DFT results

r2SCAN on HSE06 geometries gives a Cl–C defect pair (ClC–CSi) in 4H-silicon carbide (4H polytype, charge 0, spin 1/2, on the hexagonal site of C and the quasi-cubic site of Si, about Cs symmetry, nucleus: C with 4 Si at 1.83 to 1.91 Å, 1.83 Å from the atom with the most spin, mean of 2 alike) a local spin population from Voronoi analysis of 0.030 electrons.
ωB97X-D3(BJ) predicts that the reactant-side minimum of the gas-phase abstraction Al(N(CH3)2)3 + O = Al(CH3NCH2)(N(CH3)2)2 + OH (S = 1) has an entropy difference ΔS vs. free reactants (298 K, 1 bar) of -111.4 J/(mol K), an additional inter-reactant Al–O bond distance of 1.77 Å, a bond order (Mayer) of the additional Al···O bonding interaction between the reactants of 1.08, a Hirshfeld partial charge summed over the first reactant's atoms of 0.32 e and a total spin population on the atoms of the first reactant of 1.09.
PBEsol ΔSCF on r2SCAN+rVV10 geometries gives an O atom (bonded to C, and to Zr of the surface; one of 2 alike) of intact adsorbed CO2 on hydroxylated monoclinic ZrO2 (-111) facet with 4.5 μ-OH groups per nm² (surface coverage 0.75 nm⁻²) (remark: not checked against measurements; a bond of the surface opens) a ΔBE(O 1s) vs. O bonded to C in CO2(g) of -4.84 eV.
harmonic transition-state theory on rev-vdW-DF2 gives the reaction Sc(N(CH3)2)2* → Sc(CH3NCH2)(N(CH3)2)* + H* on Sc/Si-terminated ScSi(010) (axes c < a < b) (remark: this method missed its lab check on barriers; the barrier may be too low, as DFT didn't follow the whole path) a decadic logarithm of the forward rate coefficient in s⁻¹ at 200 °C of 8.7, a decadic logarithm of the forward rate coefficient in s⁻¹ at 300 °C of 9.4, a decadic logarithm of the forward rate coefficient in s⁻¹ at 400 °C of 10.0 and a log10 of the backward rate constant in site⁻¹ s⁻¹ at 300 °C and unit coverages of 3.7.
DFT-r2SCAN predicts that a Si–Si defect pair (SiGe–SiGe) in α-quartz germanium dioxide (P3121) (charge 0, C1 symmetry, local vibrational mode: the 15th highest of 16, in a phonon gap) has a kinetic energy distribution (KED) fraction for the 3rd most contributing of 3 O atoms located 1.63 Å from the defect Si of 0.06, a kinetic energy distribution (KED) fraction for the 3rd most contributing of 3 O atoms located 1.62 Å from the defect Si of 0.04, a fraction of the mode's kinetic energy on a nearby Ge atom (largest contribution among 3 such atoms) of 0.03, a mode kinetic energy fraction on the 2nd-largest contributor of 3 nearby Ge atoms of 0.02 and a normalised kinetic energy distribution (KED) weight of the Ge atom contributing 3rd most to the mode out of 3 nearby of 0.02.
RPBE//rev-vdW-DF2 predicts that NiI* dissociation to Ni* and I* on the Al-terminated Ni2Al3(10-11) surface has a reaction barrier measured from the adsorbed reactant of 0.42 eV.
RPBE//rev-vdW-DF2 predicts that *H2O + *F → *HF + *OH on Pt(111) (remark: a lower minimum lies just before the saddle; the saddle is mainly another motion than the bond's breaking; the top lies below the separated reactants or products) has an ETS − EIS, with the reactants adsorbed separately as the initial state of 0.01 eV.
PBEsol ΔSCF on r2SCAN+rVV10 geometries predicts that a surface Mo atom (bonded to 10 Mo, and to 2 C of the adsorbate; 0.1 Å above the adsorbate-free surface's top heavy atom; one of 3 alike) beside intact adsorbed NiCp2 on pristine Mo(110) (surface coverage 0.89 nm⁻²) (remark: its lab check passed, but had no case like this; partly dissociated, with a bond stretched by over 18%; at best metastable, as a reacted form is lower) has an EB(Mo 3d5/2) (EF = 0, calibrated to one experimental line) of 227.77 eV and an EB(Mo 3d5/2) − EB(substrate Mo 3d5/2) of -0.13 eV.
r2SCAN+rVV10 predicts that aluminum- and scandium-doped Pca2_1 Hf0.5Zr0.5O2 with the two dopants on 3.12% and 3.12% of the cation sites respectively and 1.56% of the O sites vacant for charge compensation (unstressed, a single quasi-random Hf15Zr15AlScO63 supercell, uniform P reversal in which polar and spacer layers trade places) (remark: another path to the same state is lower) has a V‡ per cation site of 35.55 Å3 and a calculated bandgap energy (at the transition state) of 4.32 eV.
HSE06 on r2SCAN geometries gives an In atom (with a share of the trapped electrons; neighbours O at 2.10, 2.13, 2.16 and 2.24 Å; nearest metal In at 2.83 Å; 2.65 Å from the defect) at interstitial H (charge -1; as a hydroxyl; nearest metals Zn at 2.4 Å, In at 2.7 Å, In at 2.8 Å, In at 2.8 Å and Ga at 3.4 Å) in amorphous In-Ga-Zn-O (In:Ga:Zn = 4:2:3) (remark: such values missed their lab check, which had only other elements; a learned potential made the glass; it may ionize in a larger cell; metals trap two of the electrons, and in HSE06 such forms are almost never as stable as charge +1; includes a lasting rearrangement of the glass) a ¹¹⁵In NQCC (C_Q) of 383 MHz and an EFG asymmetry parameter η of 0.07.
PBEsol on r2SCAN geometries gives an added germanium atom in amorphous SiOₓ at x = 1.5 (ensemble mean over amorphous models, lowest-energy site in each) (remark: not checked against measurements; the glass is a bond-switching model; charge or spin leaves the guest in some cells) a (0/+) charge transition level above the VBM of 0.20 eV.
LDA + Kubo-Greenwood on PBEsol geometries predicts that a random distribution of S on the Si sublattice of cubic cobalt disilicide (Fm-3m) (2.9 defects per 100 lattice sites, i.e. 4% of the Si sublattice, static lattice, directionally averaged) has a ρ0 of 11.5 micro-ohm cm and a ratio of residual resistivity ρ0 to defect content of 4.0 μΩ cm per % of sites.
r2SCAN + Landauer transport predicts that tungsten at the (001) twist boundary (Σ5) of fcc iridium (Ir-site substitution, solute areal density 2.71 nm⁻²) (remark: this method missed its lab check on pure metals' clean boundaries; may not be converged) has an excess specific resistance relative to the clean boundary of 0.128 fΩ m², an AR of 0.732 fΩ m², a ⟨R⟩, average electron reflection probability of 59.7 % and a Landauer conductance per unit cross-sectional area of 0.8160 ×10¹⁵ S/m².
rev-vdW-DF2 predicts that CH3F adsorbed on θ-CuAl2(101) (Al/Cu-terminated) has an intramolecular C–H bond length of the adsorbed species of 1.10 Å and an intramolecular C–F bond length of the adsorbed species of 1.42 Å.
r2SCAN on HSE06 geometries predicts that a Mg–Ge defect pair (MgAl–GeAl) in alpha-alumina (R-3c) (charge -1, spin 1/2, about C3 symmetry, nucleus: O with 2 Al at 1.83 to 1.84 Å, 1 Ge at 2.02 Å and 1 Mg at 2.11 Å, 2.02 Å from the atom with the most spin, mean of 3 alike) (remark: this charge is never the stable one) has an e²qQ/h for ¹⁷O of 3.29 MHz and a local spin population from Voronoi analysis of 0.057 electrons.
rev-vdW-DF2 gives the reaction Ru(MeCp)2* → Ru(cyclo[C(CH2)CHCHCHCH])(MeCp)* + H* on Ru(0001) precovered with 10.1 H per nm² (in-plane cell area 1.59 nm²) (remark: this method missed its lab check on clean surfaces' barriers; the search may have missed a lower arrangement of the layer) a reaction barrier measured from the adsorbed reactant of 0.56 eV and a ΔETS relative to the clean surface (gas-phase reference for both) of 0.31 eV.